First-principles data

## an antiparallel bilayer of HfS2 in AbC AcB stacking, under a vertical pressure of 4 GPa, sites lettered from the bottom, anions in capitals
HSE06 on r2SCAN+rVV10 geometries results
remark: not checked against measurements
atom-averaged electrostatic potential of the upper layer minus that of the lower layer: 8.4 mV

## bilayer ZrSe$_{2}$ (antiparallel, AbC AcB stacking), biaxial strain of +2%, stacking sequence read from the bottom up, capital letters denote anions
rev-vdW-DF2 with spin-orbit coupling results
remark: not checked against measurements
atom-averaged electrostatic potential of the upper layer minus that of the lower layer: 58.8 mV